## NbS4 (space group P4/mcc)
DFT (r2SCAN) results
contrast of the reflectance between polarisations at 633 nm: 18 points
mean ε2 of the transitions between bands from 800 to 2500 nm: 0.4
mean absorption of a small sphere in water from 700 to 1350 nm: 6.6 μm² per μm³
mean absorption of a small sphere in water from 400 to 700 nm: 7.0 μm² per μm³